First-principles data

At the r2SCAN + a Boltzmann size-effect model level, niobium tin carbide MAX phase (single-crystalline, specularity parameter p = 0, average over crystal orientations) (remark: not checked against measurements; its bulk resistivity comes from a calculation that missed its lab check) shows a square-wire resistivity at 295 K (5 nm wide) of 44.8 μΩ cm, a square-wire resistivity at 295 K (10 nm wide) of 31.8 μΩ cm, a square-wire resistivity at 295 K (20 nm wide) of 25.3 μΩ cm and a square-wire resistivity at 295 K (50 nm wide) of 21.7 μΩ cm. According to r2SCAN+rVV10, the reaction Hf-O-H* + Hf(NMe2)4 → Hf-O-Hf(NMe2)3* + HNMe2 (next cycle's ligand exchange; following O-H* + HfCl4 → O-HfCl3* + HCl and then O-HfCl3* + H2O → O-HfCl2(OH)* + HCl and then O-HfCl2(OH)* + H2O → O-HfCl(OH)2* + HCl and then O-HfCl(OH)2* + H2O → O-Hf(OH)3* + HCl; the grafted Hf is bonded to one O and one OH of the surface) on hydroxylated α-cristobalite SiO2(101) with 4.9 single silanols per nm² (surface cell area 1.63 nm²) (remark: this method missed its lab check on barriers; a lower path may exist; other bonds change too) has an activation barrier (from the adsorbed state) of 0.22 eV, a transition-state energy (relative to the separated reactants) of -1.95 eV, a reverse barrier (from the adsorbed products) of 1.07 eV and an overall barrier (largest rise from any state to a later one, desorption included) of 1.43 eV. According to RPBE//rev-vdW-DF2, RuCl2(CO)2* → RuCl(CO)2* + Cl* on Ru(0001) has an activation barrier from the adsorbed reactant of 0.08 eV. At the HSE06-D3(BJ)//r2SCAN+rVV10 level, the etch step *In + *OH + HF(g) + H2O(g) → *In-F + H2O(g) + H2O(g) (HF turning OH into H2O, with H2O as the proton's relay, with its F going to In) on amorphous InGaZnO4 with 6.9 OH per nm² (1.16 nm² cell) (remark: not checked against measurements; a barrierless path may exist; a higher saddle may lie on the way; one patch of a glass that a learned potential made; the saddle covers only a later part of the step; the surface is metastable, as it has a lower form) shows an activation barrier (from the adsorbed state) of 0.21 eV, a transition-state energy (relative to the separated reactants) of -1.50 eV and an overall barrier (largest rise from any state to a later one, desorption included) of 1.26 eV. According to DFT-r2SCAN, Os substituting for W at the (112) coherent twin boundary in tungsten in #229 (remark: not checked against measurements) has a segregation energy (on the site nearest the fault plane, negative if bound) of -0.458 eV and a segregation energy (on the lowest site near the fault, negative if bound) of -0.545 eV. According to PBEsol ΔSCF on r2SCAN geometries, the silicon self-interstitial neighboring a substitutional indium atom in diamond cubic silicon (charge +1, atom: Si with 1 In at 2.49 Å and 9 Si at 2.59 to 3.00 Å, part of the defect) (remark: such values missed their lab check; one k-point can split like atoms by about 0.3 eV; the frozen core may make Si's shifts 10 to 20% too large) has a core-level Si 2p binding-energy shift (relative to the perfect crystal) of 0.98 eV. According to RPBE, the Si vacancy on Si/V-terminated C40 VSi2(0001) (ideal cut) (remark: not checked against measurements; its lowest form is V vacancy plus V on Si's site; uses lower magnetic states in which it wasn't relaxed; this ideal face wouldn't be stable in equilibrium) has an effective formation energy (against the bulk, stoichiometric crystal at 300 °C) of 0.92 eV. According to r2SCAN+rVV10, H2Se adsorbed on Si0.5Ge0.5(100)-(2×1), with one H on each dimer atom (coverage 0.82 per nm², intact) (remark: one random arrangement of the alloy) has a shortest nonbonded distance from adsorbate Se to surface H of 2.83 Å and a largest change in Se-H bond length on adsorption of 0.004 Å. According to DFT-r2SCAN, the 11 O atoms (those within 4 Å of the defect) at an O vacancy (charge 0; the missing O was bonded to 3 Ga; nearest metals Ga at 1.3 Å, Ga at 1.7 Å, Ga at 2.4 Å, Ga at 3.3 Å and Ga at 3.7 Å) in Ga2O3 (amorphous) (remark: not checked against measurements; a learned potential made the glass) has a mean initial-state O 1s binding-energy shift (relative to the same atoms without the defect) of 0.04 eV. According to dielectric-dependent range-separated hybrid r2SCAN, chlorine occupying one nitrogen site in a single layer of β-ZrNCl in vacuum (remark: depends on the cell's size; such values missed their lab check) has a transition level above valence band (+2/+1) of 2.47 eV, a transition level below conduction band (+2/+1) of 1.41 eV and a transition level relative to the vacuum level (+2/+1) of -5.50 eV. At the PBEsol on r2SCAN geometries level, diffusion of interstitial copper in iridium dioxide in #136 (remark: not checked against measurements; a structure wasn't relaxed in its final electronic state) shows a migration barrier (along [001]) of 0.09 eV, a migration barrier (in all three dimensions) of 2.75 eV and a solution energy at the highest saddle (against bulk Cu) of 3.20 eV. At the rev-vdW-DF2//r2SCAN+rVV10 level, the etch step F2(g) → F (on the site's neighbour H) + F (on the site's own Si), with the surface's Si-H parted, which frees HF (the first reaction of F2 near the Si-C back bond of (*C)3SiH) on 4H-SiC(0001), with one H on each top Si atom (0.98 nm² cell) (remark: not checked against measurements; on the hexagonally stacked one of this polytype's two terraces) shows a reaction energy (from the separated reactants to the product) of -6.92 eV. At the rev-vdW-DF2//r2SCAN+rVV10 level, WCl5 on NH2/NH-covered amorphous Si3N4 (4.3 and 4.3 per nm², respectively) (adsorbed without dissociation, 0.86/nm²) (remark: not checked against measurements; one small patch, and a learned potential made the glass; the surface is metastable, as it has a lower form; a bond of the surface opens) shows an adsorption energy (negative if bound) of -2.07 eV. According to DFT-r2SCAN, Zn migration by the vacancy mechanism in bixbyite In2O3 in Ia-3 (path: the lowest for long-range travel, on In's site, paired with a vacancy of In, charge -4) (remark: the pair may not be bound; a rival form or path lies close; not checked against measurements) has a migration volume (positive if pressure raises the barrier) of 3.1 Å³, a slope of the migration barrier with tensile biaxial strain in the (001) plane (minimum over orientations) of -112 meV/%, a slope of the migration barrier with tensile biaxial strain in the (001) plane (maximum over orientations) of 107 meV/%, a slope of the migration barrier with tensile strain under uniaxial stress along [110] (minimum over orientations) of -78 meV/% and a slope of the migration barrier with tensile strain under uniaxial stress along [110] (maximum over orientations) of 81 meV/%. According to r2SCAN+rVV10, AlHMe2 adsorbed on bare Mo(110) (coverage 0.89 per nm², intact) (remark: partly dissociated, with a bond stretched by over 18%; at best metastable, as a reacted form is lower in r2SCAN+rVV10) has a net Bader charge on the adsorbate of -0.24 e and a work function change on adsorption of -0.30 eV. According to r2SCAN + transition-state theory, V_O containing one H in amorphous In_2Ga_1Zn_2O_x (average over sites) (remark: a learned potential made the glass; not checked against measurements) has a log10 of the lowest-barrier hop's rate per second (charge +1, H moves among the metals, at 100 °C) of -9.9, a log10 of the lowest-barrier hop's rate per second (charge +1, H moves among the metals, at 250 °C) of -3.3 and a log10 of the lowest-barrier hop's rate per second (charge +1, H moves among the metals, at 400 °C) of 0.4.